Calculations on an O atom (bonded to 2 In and 1 Zn; to 2 In and 2 Zn without the defect; 2.90 Å from the defect) at interstitial H (charge +1; as a hydroxyl; nearest metals In at 2.7 Å, Zn at 2.8 Å, In at 2.8 Å, In at 3.1 Å and In at 3.1 Å) in amorphous InGaZnO4 (cooled at 270 K/ps) with LAK on r2SCAN geometries (remark: such values missed their lab check; a learned potential made the glass; includes a lasting rearrangement of the glass) yield a quadrupole coupling C_Q of ¹⁷O of 3.30 MHz.